First-principles data

| formula | case | method | remark | result |
|---|---|---|---|---|
| gaseous BiMe2(nPr) | - | PBE0-D3(BJ) | - | total dipole moment 0.19 D; ε_HOMO -6.45 eV; calculated E_LUMO − E_HOMO 6.25 eV; zero point energy 432.6 kJ/mol; absolute entropy at 298 K (standard state) 439 J/(mol K); harmonic IR peak position of the most intense band 3116 cm-1 |
| pair of neutral Rb and Te atoms in vacuum | sign convention: + for a positive Te end, state: lowest found | scalar-relativistic r²SCAN | - | dipole moment function μ(R) at R = 2.2 Å -6.55 D; dipole moment function μ(R) at R = 2.4 Å -7.60 D; dipole moment function μ(R) at R = 2.6 Å -8.48 D |
| gaseous Ti(tBu)(OMe)3 | - | PBE0-D3(BJ) | - | total dipole moment 1.60 D; ε_HOMO -6.17 eV; calculated E_LUMO − E_HOMO 5.74 eV; zero point energy 642.6 kJ/mol; absolute entropy at 298 K (standard state) 572 J/(mol K); harmonic IR peak position of the most intense band 1204 cm-1 |
| gaseous AgBr | name: silver monobromide | ωB97M-V without VV10//ωB97X-D3(BJ) | - | permanent electric dipole moment 5.88 D |
| gaseous TiCl2(OH)2 | - | PBE0-D3(BJ) | - | total dipole moment 3.15 D; ε_HOMO -8.98 eV; calculated E_LUMO − E_HOMO 6.27 eV; zero point energy 73.9 kJ/mol; absolute entropy at 298 K (standard state) 380 J/(mol K); harmonic IR peak position of the most intense band 3928 cm-1 |
| gaseous ZrCl3(OSiH3) | name: trichloro(siloxo)zirconium | ωB97M-V without VV10//ωB97X-D3(BJ) | - | permanent electric dipole moment 2.12 D |
| gaseous SiH(NH2)3 | - | ωB97X-D3(BJ) | - | magnitude of the dipole moment 1.11 D |
| pair of neutral Kr and Hg atoms in vacuum | sign convention: + for a positive Hg end, state: lowest found | scalar-relativistic r²SCAN | - | dipole moment function μ(R) at R = 2.4 Å -2.27 D; dipole moment function μ(R) at R = 2.6 Å -1.69 D; dipole moment function μ(R) at R = 2.8 Å -1.21 D; dipole moment function μ(R) at R = 3 Å -0.84 D; dipole moment function μ(R) at R = 3.25 Å -0.52 D; dipole moment function μ(R) at R = 3.5 Å -0.30 D |
| gaseous Hf(CH3O)3Cl | - | ωB97X-D3(BJ) | - | magnitude of the dipole moment 3.66 D |
| pair of neutral B and Ni atoms in vacuum | sign convention: + for a positive Ni end, state: lowest found | scalar-relativistic r²SCAN | - | dipole moment function μ(R) at R = 0.35 Å -0.32 D; dipole moment function μ(R) at R = 0.4 Å -0.64 D; dipole moment function μ(R) at R = 0.45 Å -0.98 D; dipole moment function μ(R) at R = 0.5 Å -1.26 D; dipole moment function μ(R) at R = 0.6 Å -1.73 D; dipole moment function μ(R) at R = 0.7 Å -0.53 D |
| gaseous AlMe(nPr) | name: methyl(propyl)aluminium | ωB97M-V without VV10//ωB97X-D3(BJ) | - | permanent electric dipole moment 0.54 D |
| pair of neutral Cr and Nb atoms in vacuum | sign convention: + for a positive Nb end, state: lowest found | scalar-relativistic r²SCAN | - | dipole moment function μ(R) at R = 1.2 Å -0.19 D; dipole moment function μ(R) at R = 1.3 Å 0.08 D; dipole moment function μ(R) at R = 1.4 Å 0.28 D; dipole moment function μ(R) at R = 1.5 Å 0.43 D; dipole moment function μ(R) at R = 1.6 Å 0.69 D; dipole moment function μ(R) at R = 1.8 Å 0.15 D |
| pair of neutral Zn and Y atoms in vacuum | sign convention: + for a positive Y end, state: lowest found | scalar-relativistic r²SCAN | - | dipole moment function μ(R) at R = 0.6 Å 3.87 D; dipole moment function μ(R) at R = 0.7 Å 4.40 D; dipole moment function μ(R) at R = 0.8 Å 4.93 D; dipole moment function μ(R) at R = 0.9 Å 5.41 D; dipole moment function μ(R) at R = 1 Å 5.77 D; dipole moment function μ(R) at R = 1.1 Å 5.97 D |
| gaseous Ca(hmds)2(tmeda) | from the crystal with space group C2/c, 2 formula units per primitive cell, hypothetical packing copied from the Sr analogue | rev-vdW-DF2 | - | dipole moment magnitude 8.00 D; average calcium–nitrogen bond length 2.460 Å |
| gaseous W(NHSiH2NHSiH2F)F5 | - | ωB97X-D3(BJ) | - | magnitude of the dipole moment 2.56 D |
| gaseous Ti(CF3)Cl3 | - | PBE0-D3(BJ) | - | total dipole moment 1.51 D; ε_HOMO -9.23 eV; calculated E_LUMO − E_HOMO 5.38 eV; zero point energy 46.2 kJ/mol; absolute entropy at 298 K (standard state) 423 J/(mol K); harmonic IR peak position of the most intense band 1125 cm-1 |
| gaseous HfC14H33NO4, the monomer of Hf2(dmap)2(OiPr)6 | from the crystal with space group P-1, 2 formula units per primitive cell, hypothetical packing copied from the Zr analogue, an ordered model of a disordered crystal | rev-vdW-DF2 | - | dipole moment magnitude 1.93 D |
| gaseous CoI3 | - | PBE0-D3(BJ) | a ground state's spin is unsure | total dipole moment 1.69 D; ε_HOMO -7.53 eV; calculated E_LUMO − E_HOMO 2.47 eV; zero point energy 4.8 kJ/mol; absolute entropy at 298 K (standard state) 399 J/(mol K); harmonic IR peak position of the most intense band 309 cm-1 |
| gaseous [CoCl2]2 | - | PBE0-D3(BJ) | a ground state's spin is unsure | total dipole moment 0.02 D; ε_HOMO -8.76 eV; calculated E_LUMO − E_HOMO 5.15 eV; zero point energy 13.9 kJ/mol; absolute entropy at 298 K (standard state) 431 J/(mol K); harmonic IR peak position of the most intense band 435 cm-1 |
| gaseous TaCl4(NHMe) | - | PBE0-D3(BJ) | - | total dipole moment 3.16 D; ε_HOMO -8.23 eV; calculated E_LUMO − E_HOMO 4.99 eV; zero point energy 156.1 kJ/mol; absolute entropy at 298 K (standard state) 455 J/(mol K); harmonic IR peak position of the most intense band 363 cm-1 |
| gaseous NbCl5(NH3) | - | PBE0-D3(BJ) | - | total dipole moment 4.00 D; ε_HOMO -8.49 eV; calculated E_LUMO − E_HOMO 4.61 eV; zero point energy 120.3 kJ/mol; absolute entropy at 298 K (standard state) 471 J/(mol K); harmonic IR peak position of the most intense band 379 cm-1 |
| gaseous Bi(SH) | name: (sulfanyl)bismuth | ωB97M-V without VV10//ωB97X-D3(BJ) | - | permanent electric dipole moment 1.90 D |
| gaseous Ir(MeCp)(cod) | cod: 1,5-cyclooctadiene | PBE0-D3(BJ) | - | total dipole moment 1.29 D; ε_HOMO -5.58 eV; calculated E_LUMO − E_HOMO 5.38 eV; zero point energy 775.9 kJ/mol; absolute entropy at 298 K (standard state) 486 J/(mol K); harmonic IR peak position of the most intense band 3008 cm-1 |
| gaseous As(NCO)3 | - | PBE0-D3(BJ) | - | total dipole moment 2.08 D; ε_HOMO -8.60 eV; calculated E_LUMO − E_HOMO 6.96 eV; zero point energy 107.2 kJ/mol; absolute entropy at 298 K (standard state) 439 J/(mol K); harmonic IR peak position of the most intense band 2330 cm-1 |
| gaseous WOF4 | name: tetrafluorooxotungsten | ωB97M-V without VV10//ωB97X-D3(BJ) | - | permanent electric dipole moment 0.37 D |
| gaseous Ta(SiH2Cl)Cl4 | - | ωB97X-D3(BJ) | - | magnitude of the dipole moment 1.99 D |
| pair of neutral Rb and Os atoms in vacuum | sign convention: + for a positive Os end, state: lowest found | scalar-relativistic r²SCAN | - | dipole moment function μ(R) at R = 1.4 Å -0.33 D; dipole moment function μ(R) at R = 1.5 Å -0.44 D; dipole moment function μ(R) at R = 1.6 Å -1.04 D; dipole moment function μ(R) at R = 1.8 Å -2.46 D; dipole moment function μ(R) at R = 2 Å -4.10 D; dipole moment function μ(R) at R = 2.2 Å -6.22 D |
| gaseous triplet CuH2Cp | - | ωB97X-D3(BJ) | a species has a lower, rearranged form; a species is a high-lying triplet, not what would really form | magnitude of the dipole moment 3.74 D |
| pair of neutral P and Rh atoms in vacuum | sign convention: + for a positive Rh end, state: lowest found | scalar-relativistic r²SCAN | - | dipole moment function μ(R) at R = 1.1 Å 2.45 D; dipole moment function μ(R) at R = 1.2 Å -0.46 D; dipole moment function μ(R) at R = 1.3 Å 0.10 D; dipole moment function μ(R) at R = 1.4 Å -0.59 D; dipole moment function μ(R) at R = 1.5 Å -0.21 D; dipole moment function μ(R) at R = 1.6 Å 0.09 D |
| pair of neutral In and Pt atoms in vacuum | sign convention: + for a positive Pt end, state: lowest found | scalar-relativistic r²SCAN | - | dipole moment function μ(R) at R = 0.9 Å 0.13 D; dipole moment function μ(R) at R = 1 Å 0.99 D; dipole moment function μ(R) at R = 1.1 Å 0.75 D; dipole moment function μ(R) at R = 1.2 Å 0.52 D; dipole moment function μ(R) at R = 1.3 Å 0.33 D; dipole moment function μ(R) at R = 1.4 Å -0.85 D |
| gaseous BCl2SiCl3 | - | ωB97X-D3(BJ) | - | magnitude of the dipole moment 0.88 D |
| gaseous PtH2(CH3)2(CO)2 | - | ωB97X-D3(BJ) | - | magnitude of the dipole moment 1.47 D |